| compound | space group | system | method | remark | result |
|---|---|---|---|---|---|
| O vacancy near the a-Al2O3/ZnO(11-20) interface | - | 2.1 Å from interface 1 in a-Al2O3, coordinated by 3 Al | HSE06 | one site in one model; a charge may be bound only by the small cell; this method missed its lab check | isotropic Al-27 hyperfine coupling of the atom with the most spin (charge state +1) 132.0 MHz |
| ferroelectric LiTaO3 | R3c | Gd dopant on a Ta site (Gd_{Ta}), chemical potentials referenced to the elemental phases | HSE06 | a hybrid suits this metal reservoir poorly; the guest's 4f shell is frozen; not checked against measurements | formation energy with Fermi level in mid gap 2.21 eV; most stable charge with Fermi level in mid gap -2 e; formation energy with Fermi level at valence band top (charge +4) 1.07 eV; formation energy with Fermi level at valence band top (charge +3) 1.31 eV; formation energy with Fermi level at valence band top (charge +2) 2.21 eV; formation energy with Fermi level at valence band top (charge -2) 7.64 eV |
| titanium silicide (TiSi2) | Cmcm | unsupported (010) film with a thickness of 2.25 nm, made, 16 atomic layers, Si termination top and bottom, bulk-truncated d12(Si–Ti) = 1.99 Å | RPBE on rescaled r2SCAN geometries | this method missed its lab check on elements' work functions | work function 5.04 eV |
| bare monoclinic ZrO2(-111) | - | surface Zr atom (bonded to 6 O, and to I of the adsorbate; 1.4 Å below the adsorbate-free surface's top heavy atom; one of 4 alike) beside intact adsorbed HfI4, coverage 0.75 per nm² | PBEsol ΔSCF on r2SCAN+rVV10 geometries | its lab check passed, but had no case like this; its calibration, in a metal, may not carry over; less sure for a transition metal in a compound | core-level Zr 3d5/2 binding energy (from the vacuum level of the adsorbate-free surface, calibrated to one measured line) 186.20 eV |
| the reaction 2 Ni(acac)2(g) + 7 Al(CH3)3(g) + 13/2 H2(g) → Ni2Al3(s) + 4 Al(acac)(CH3)2(g) + 13 CH4(g) | - | acac: acetylacetonate | RPBE//rev-vdW-DF2 | this method missed its lab check, putting depositions too far uphill | electronic reaction energy -20.26 eV; reaction free energy with each gas at 1 bar (200 °C) -18.51 eV; reaction free energy with each gas at 1 bar (300 °C) -18.39 eV; reaction free energy with each gas at 1 bar (400 °C) -18.23 eV |
| vacuum-separated Hf0.5Zr0.5O2 (100) slab containing 8 cation planes and constructed from the tetragonal structure (space group P42/nmc) | - | hkl relative to a 3.6 Å × 3.6 Å × 5.2 Å cell, alternating Hf and Zr cation planes, each surface covered with 1 HF per 37 Å² cell | r2SCAN+rVV10 | not checked against measurements; it may have no barrier to the lower form; sensitive to the arrangement of H; only metastable; the k-mesh can miss a band edge | electron affinity (from the bulk band edge, mean of both faces) 2.83 eV |
| HfO2 | Pca21 | Y on Hf's site next to interstitial H, charge 0, C1 symmetry | HSE06 at r2SCAN's lattice | - | bond length H-O (at the defect) 0.969 Å; distance H···O (to the nearest acceptor that the defect's H faces) 1.953 Å |
| Pd atom occupying an Ir site in amorphous Ir45Ta55 | - | site-averaged | RPBE on r2SCAN geometries | not checked against measurements; a learned potential made the glass; only 2 sites gave a value | substitution energy (against bulk Pd and bulk Ir) 0.52 eV |
| α-cristobalite SiO2(101) with 4.9 single silanols per nm² | - | band of the O-H stretch of weakly hydrogen-bonded OH bonded to Hf and Si (mixed with the O-H stretch of hydrogen-bonded OH bonded to Si; one mode per cell) at the reacting site after the step O-HfCl3* + Me2NNH2 → O-HfCl2(NHNMe2)* + HCl (earlier: HfCl4 binds at O-H and loses Cl as HCl), 1.6 nm² cell | r2SCAN+rVV10 | the product may have lower forms | mean length of the stretching bonds 0.971 Å; Cartesian force constant between the bond's two atoms (along the bond) 45.4 eV/Å²; share of the named motion in the band 71 %; hydrogen-bond length from H to O 2.46 Å |
| gas-phase dissociative electron attachment e⁻ + Te(OH)(OtBu) → Te(OtBu) + OH⁻ | - | - | PBE0-D3(BJ)//ωB97X-D3(BJ) | not checked against measurements | thermochemical threshold energy at 0 K 1.19 eV |
| amorphous-phase HfAl2O5 | - | reaction Hf-O + NH3 → Hf-NH2 + H-O of one molecule with one Hf-O bond, one site picked for a low-lying product, d(Hf–O) = 1.96 Å, ∠Hf–O–Hf = 139°, attacked Hf bound to 6 O, leaving O to 2 Hf | rev-vdW-DF2 on r2SCAN+rVV10 geometries | barely checked against measurements; a learned potential made the glass; other bonds change too; probably about 0.2 eV too low, to judge by coupled cluster on molecules; the search is unsure in glasses with a metal; includes the molecule's move from another atom, where it may react more easily; leaves out any barrier to the bond's final parting | activation barrier (from the molecule's lowest state beside the bond) 1.03 eV |
| gallium zinc oxide (amorphous, 2 Ga per 1 Zn) | - | Ga atom (bonded to 4 O; 3.15 Å from the defect) at an O vacancy holding one H (charge +1; as H on metal; the missing O was bonded to 2 Ga and 1 Zn; nearest metals Ga at 1.7 Å, Zn at 3.0 Å, Ga at 3.0 Å, Ga at 3.2 Å and Ga at 3.5 Å) | r²SCAN | such values missed their lab check; a learned potential made the glass; includes a lasting rearrangement of the glass | quadrupole coupling C_Q of ⁷¹Ga 15.7 MHz; field-gradient asymmetry η 0.22 |
| polar orthorhombic (Pca21) HfO2 with Sc on 6.25% of the cation sites and compensating vacancies on 1.56% of the O sites | - | (001) film at +3% biaxial strain, one quasi-random Hf30Sc2O63 cell, lowest unconstrained path found for polarization reversal in 32 formula units | HSE06 on r2SCAN+rVV10 geometries | not checked against measurements; the path passes a structure below both polar states; its saddle is one of uniform reversal | switching barrier 6.9 meV per formula unit |
| a shorted capacitor of polar (Pca21) ZrO2 (111) between Ru(0001) electrodes | - | 6 cation planes thick, hcp Ru strained to fit the film, abrupt single-domain model, polarization counted from cubic fluorite, with 1/2 O removed for each outermost cation at its top interface | LDA on r2SCAN+rVV10 geometries | not checked against measurements | difference between the polarities in the two interfaces' mean electron barrier (polarized up minus down) -0.12 eV; energy difference between the polarities (polarized up minus down) -0.10 J/m² |
| pristine gold (111) substrate | - | Si atom (in SiH3; bonded to 3 H, and to Au of the surface) of the adsorbed product of the step SiH4 → SiH3* + H*, surface coverage 0.86 nm⁻² | r2SCAN ΔSCF on r2SCAN+rVV10 geometries | not checked against measurements; the real surface's full reconstruction is left out; the product may have lower forms | core-level Si 2p3/2 binding-energy shift (relative to Si bonded to 4 H in gaseous SiH4, after adding the adsorbate-free surface's work function) -2.66 eV; initial-state part of the Si 2p3/2 shift (relative to Si bonded to 4 H in gaseous SiH4, after adding the adsorbate-free surface's work function) 0.69 eV; final-state (screening) part of the Si 2p3/2 shift (relative to Si bonded to 4 H in gaseous SiH4, after adding the adsorbate-free surface's work function) -3.35 eV |
| gaseous GeF4(OH2) | - | name: aquatetrafluorogermanium | G0W0@ωB97X-D3(BJ)//ωB97X-D3(BJ) | - | binding energy of occupied level 1 (counted from the highest, with levels of like energy grouped) 14.4 eV; binding energy of occupied level 2 (counted from the highest, with levels of like energy grouped) 14.9 eV; binding energy of occupied level 3 (counted from the highest, with levels of like energy grouped) 15.5 eV; binding energy of occupied level 4 (counted from the highest, with levels of like energy grouped) 16.0 eV; binding energy of occupied level 5 (counted from the highest, with levels of like energy grouped) 16.7 eV; binding energy of occupied level 6 (counted from the highest, with levels of like energy grouped) 17.7 eV |
| Ge(111) with a monolayer of H (one on each outermost Ge atom) | - | etch step (*Ge)SiHF2 + HF(g) + H2O(g) → *GeH + H2O(g) + SiHF3(g) (HF breaking the last Si-Ge back bond, with H2O as the proton's relay), 1.25 nm² slab model | HSE06-D3(BJ)//r2SCAN+rVV10 with a ωB97M-V cluster correction | not checked against measurements | co-adsorption energy of both molecules before reaction (negative if bound) -0.73 eV |
| elementary step CH2CCHCCH* → CH2CCHCC* + H* on the Al/Cu-terminated η2-CuAl(001) surface, with cell axes ordered b < c < a | - | - | optB88-vdW//rev-vdW-DF2 | not checked against measurements | reaction energy (each species adsorbed separately) 0.14 eV |
| palladium interstitial in amorphous Cu50Zr50 | - | geometry-optimized from the largest cavities, site average | r²SCAN | this method missed its lab check; a learned potential made the glass; other atoms move most in some hops; single hops understate the barrier to diffusion | barrier of the easiest single hop 0.65 eV |
| Si(100)-(2×1) surface made up of H–Si–Si–NH2 dimers with all NH2 groups on one side of the row | - | band of the Si-N stretch of NH2 bonded to Si (2 modes per cell) at the reacting site after the step N-H* + SiMe3(NMe2) → N-SiMe3* + HNMe2, A_cell = 1.2 nm² | PBEsol | not checked against measurements; the product may have lower forms | infrared intensity (per cell, field normal to the surface) 17 km/mol |
| anatase TiO2(001) surface hydroxylated with 4.7 singly coordinated (terminal) OH per nm² | - | reaction OH* + H2S → SH* + H2O (surface group's replacement), lateral cell area of 1.28 nm² | transition-state theory on r2SCAN+rVV10 | not checked against measurements; the products lie above the transition state | log10 of the rate constant of crossing the barrier in s⁻¹ (from the adsorbed state, 300 °C) 6.3; log10 of the rate constant of crossing the barrier in s⁻¹ (from the adsorbed state, 400 °C) 7.2 |
| pristine Ru(0001) slab | - | band of the symmetric N-C stretch of CH3 bonded to N (4 modes per cell) at the reacting site after the step Hf(NMe2)4 → Hf(NMe2)3* + NMe2*, A_cell = 1.0 nm² | r2SCAN+rVV10 | the product may have lower forms | mean length of the stretching bonds 1.460 Å; Cartesian force constant between the bond's two atoms (along the bond) 18.7 eV/Å² |
| the reaction CNH* → CN* + H* on Si-terminated IrSi(011) (axes b < a < c) precovered with 15.3 Si per nm² | - | 1.57 nm² cell | harmonic transition-state theory on optB88-vdW//rev-vdW-DF2 | the same calculation in rev-vdW-DF2 missed its lab check on clean surfaces' barriers; the surface itself rearranges; the barrier may be far too high, as the path may not begin at the reactant's lowest pose; the layer is metastable | log10 of the backward rate constant in s⁻¹ (300 °C, per site at unit coverages) -1.8 |
| acetic acid adsorbed on GaN(0001), with three Cl for every four top Ga atoms | - | coverage 0.95 per nm², intact | r2SCAN+rVV10 | the slab has an unscreened polarization field; a bond of the surface opens | deformation energy of the surface 1.47 eV; deformation energy of the adsorbate 0.20 eV; interaction energy of the deformed adsorbate and surface -2.50 eV; nonlocal dispersion term of the adsorption energy -0.30 eV |
| elementary step N2H4* → NH2NH* + H* on F-covered Ir(211) with 12.8 preadsorbed F atoms per nm² | - | lateral cell area: 1.09 nm² | optB88-vdW//rev-vdW-DF2 | the same calculation in rev-vdW-DF2 missed its lab check on clean surfaces' barriers; the layer rearranges into a higher form than its reference, and a lower one may exist | activation barrier from the adsorbed reactant 1.80 eV |
| an O vacancy with added N near the interface of Al2O3 on Ga-terminated GaAs(001) | - | 0.1 Å into the amorphous Al2O3 from interface 1, the upper cation-terminated (001) face of GaAs against Al2O3 | HISS | one site in one model; not checked against measurements | binding energy (positive if bound) relative to a free N atom (charge -1 before and after) 7.28 eV |
| V_O near the a-SiO2/β-Ga2O3(-201) interface | - | site with 3 Ga nearest neighbours, 1.7 Å into β-Ga2O3 from interface 1 | HSE06 | one site in one model; a nearby site is lower; a lower state of another sort isn't counted; not converged with the cell's size; this method missed its lab check | transition level above valence band of β-Ga2O3 (+2/0) 3.00 eV; transition level below conduction band of β-Ga2O3 (+2/0) 1.20 eV; transition level above valence band of amorphous SiO2 (+2/0) 3.85 eV; transition level below conduction band of amorphous SiO2 (+2/0) 3.63 eV |
| Mo(110), with half a layer of O in threefold hollows (2×1) | - | band of the bend of SH bonded to three Mo (the lower in wavenumber of 2 such; one mode per cell) at the reacting site after the step H2S → SH* + H* (H2S dissociates at a bond to H), 1.1 nm² cell | PBEsol | not checked against measurements; the product may have lower forms | infrared intensity (per cell, field normal to the surface) 0.1 km/mol |
| gallium zinc oxide (amorphous, 1 Ga per 2 Zn) | - | Zn atom (with a share of the trapped electrons; neighbours O at 1.94, 2.00 and 2.21 Å; nearest metal Zn at 2.48 Å; 2.31 Å from the defect) at interstitial H (charge -1; as a hydroxyl; nearest metals Zn at 2.3 Å, Zn at 2.4 Å, Zn at 2.6 Å, Zn at 2.7 Å and Ga at 3.0 Å) | r²SCAN | a learned potential made the glass; metals trap two of the electrons, and in HSE06 such forms are almost never as stable as charge +1; includes a lasting rearrangement of the glass | gain of s electrons in the atom's sphere (relative to the same atom without the defect) 0.06 |
| indium zinc oxide (amorphous, 5 In per 1 Zn) | - | O atom (bonded to 4 In; 3.11 Å from the defect) at interstitial H (charge +1; as a hydroxyl; nearest metals In at 2.6 Å, In at 2.6 Å, In at 2.6 Å, In at 2.8 Å and Zn at 2.8 Å) | HSE06 on r2SCAN geometries | such values missed their lab check; a learned potential made the glass; includes a lasting rearrangement of the glass | quadrupole coupling C_Q of ¹⁷O 2.95 MHz |
| magnesium zinc oxide (MgZnO2) | Pmc2_1 | W dopant on a Mg site (W_{Mg}), alloy with an ordered atomic arrangement | r²SCAN | this charge state isn't settled | Bader charge of the W atom (defect charge 0) 1.74 e |
| AlH2(N(CH3)3) adsorbed on Al-terminated D023-ZrAl3(110) | - | - | rev-vdW-DF2 | - | shortest bond from adsorbate Al to surface Al 2.68 Å; shortest bond from adsorbate Al to surface Zr 2.75 Å; shortest bond from adsorbate H to surface Al 1.82 Å; Al-N bond length within the adsorbate 2.08 Å; C-N bond length within the adsorbate 1.49 Å; longest Al-H bond length within the adsorbate 1.79 Å |